Calculated properties

r²SCAN run on Ni₂BiS (I4̄2d, no. 122) finished: plasma frequency = 2.96 eV, root mean square (RMS) electron velocity on the Fermi surface = 4.43 ×10⁵ m/s, product of resistivity and mean free path = 26.9 ×10⁻¹⁶ Ω m², lowest Drude plasma frequency = 2.80 eV, maximum plasma energy ħω_p = 3.27 eV, product of resistivity and electron mean free path along the most favourable axis = 21.9 ×10⁻¹⁶ Ω m²
r²SCAN+U run on Cs₂BaNpF₈ (I4̄m2, no. 119) finished: energy above the ground-state hull = 25 meV per atom, theoretical density = 5.40 g cm⁻³
r²SCAN+rVV10 run on InSnF₃ (Cmcm, no. 63) finished: In 5s orbital occupancy per atom = 1.7, In 5s-band center vs. VBM (occupied states) = -1.47 eV, In 5p orbital occupancy per atom = 0.6, In 5p-band center vs. VBM (occupied states) = -3.83 eV, Sn 5s orbital occupancy per atom = 1.5, Sn 5s-band center vs. VBM (occupied states) = -4.43 eV
r²SCAN run on Ca₄ReN₅ (I4, no. 79) finished: average QTAIM charge of Ca = 1.45 e, average QTAIM charge of Re = 2.27 e, average QTAIM charge of N = -1.61 e
r²SCAN+rVV10 run on CuHgI₂ (P2/m, no. 10) finished: Cu–I nearest-neighbor distance = 2.57 Å, d_NN(Hg–Hg) = 2.63 Å
r²SCAN run on PbZrO4 (I41md) finished: m_e* (DOS) = 0.30 m_e, effective density of states in the conduction band at room temperature = 4.1e+18 cm^-3, gap to the next-higher conduction band = 0.95 eV, effective mass of a hole (m*_h) = 2.0 m_e, hole DOS effective mass = 1.9 m_e, valence band effective density of states N_v at room temperature = 6.7e+19 cm^-3
r²SCAN run on ScPt₂In₂ (Pmmn, no. 59) finished: elastic tensor component C11 = 173 GPa, elastic tensor component C12 = 81.1 GPa, elastic tensor component C13 = 106 GPa, elastic tensor component C22 = 175 GPa, elastic tensor component C23 = 91.5 GPa, elastic tensor component C33 = 164 GPa
r²SCAN run on Bi₂MoO₆ (P4₂/mnm, no. 136) finished: mean atoms-in-molecules (AIM) basin volume for Bi = 17.8 Å3, mean atoms-in-molecules (AIM) basin volume for Mo = 8.7 Å3, mean atoms-in-molecules (AIM) basin volume for O = 14.3 Å3
r²SCAN+rVV10 run on C₂₈H₂₆CuN₄O₆ (P1̄, no. 2) finished: Cu local moment = 0.64 μ_B
r²SCAN run on Ti₈MnAl₂ (Immm, no. 71) finished: PDOS(E_F) of titanium 3d orbitals per eV per atom of Ti = 0.77, PDOS(E_F) of manganese 3d orbitals per eV per atom of Mn = 0.27, PDOS(E_F) of aluminum 3p orbitals per eV per atom of Al = 0.18
r²SCAN+U+rVV10 run on vivianite-type Ni₃(PO₄)₂·8H₂O finished: effective hole mass along a direction tilted 4° from the c axis = 5.2 m_e, hole effective mass at 4° from the normal to the bc plane = 25 m_e
r²SCAN run on orthorhombic CaZrO₃ finished: b-axis hole effective mass = 1.4 m_e, hole effective mass along c = 4.7 m_e, hole eff. mass (a direction) = 6.1 m_e